First-principles data

Formula; Case; Method; Remark; Result
bare Mo(110); reaction MoF6 → MoF4* + F* + F* (in which further bonds part too), 1.12 nm² cell; optB88-vdW//r2SCAN+rVV10; "not checked against measurements; other bonds change too"; ΔE_rxn (separated reactants → adsorbed products, surface annealed) -5.32 eV
CH₂CO* fragmentation step giving CH₂* + CO* on an Ru(101̄1) slab; -; optB88-vdW//rev-vdW-DF2; not checked against measurements; reaction energy at infinite separation of the adsorbed species -0.41 eV
hydroxylated α-cristobalite SiO₂(101) (single silanols, 4.9 OH/nm²); "reaction O-Zr(C5H5)(NMe2)2* + NH2 → O-Zr(C5H5)(NMe2)(NMeCH2)* + NH3 (hydrogen abstraction by a radical; following O-H* + ZrCp(NMe2)3 → O-Zr(C5H5)(NMe2)2* + HNMe2; the grafted Zr is bonded to one O of the surface), cell area 1.63 nm²"; r2SCAN+rVV10; not checked against measurements; "reaction energy with reactants and products at infinite separation -0.82 eV; ΔE from infinitely separated reactants to infinitely separated products for the best of the sites tested -0.88 eV; energy of reaction with all products still adsorbed, relative to the isolated reactants -1.51 eV; energy cost of releasing the product molecule from the surface into the gas phase 0.69 eV"
amorphous Al2O3 with 7.2 OH per nm²; "reaction O-H* + Mo(NMe2)4 → O-Mo(NMe2)3* + HNMe2 (Mo(NMe2)4 = tetrakis(dimethylamido)molybdenum) at a full inhibitor layer of bis(dimethylamino)dimethylsilane (bound by SiMe2(NMe2)2 + H* → SiC4H12N* + C2H7N; 1.8 per nm²), 1.11 nm² cell"; HSE06-D3(BJ)//r2SCAN+rVV10; "not checked against measurements; one patch of a glass that a learned potential made; the slab has a lower form"; reaction energy between isolated reactants and isolated products 0.33 eV
the reaction NH3* + Cl* → NH2* + HCl* on Rh(111) precovered with 6.0 Cl per nm²; 1.01 nm² cell; r2SCAN+rVV10//rev-vdW-DF2; "not checked against measurements; the slab's lower magnetic state isn't used"; reaction energy at infinite separation of the adsorbed species 1.48 eV
HCOO(a) → CO₂(a) + H(a) on the Ir(211) facet; -; optB88-vdW//rev-vdW-DF2; not checked against measurements; reaction energy at infinite separation of the adsorbed species 0.23 eV
Cu (111), bare; "reaction Si(nBu)(OH)3 → C4H11O3Si* + H* (by C-H scission; Si(nBu)(OH)3 = butyltrihydroxysilane), surface cell area 0.88 nm²"; RPBE//r2SCAN+rVV10; not checked against measurements; ΔE_rxn (separated reactants → adsorbed products, surface annealed) 1.83 eV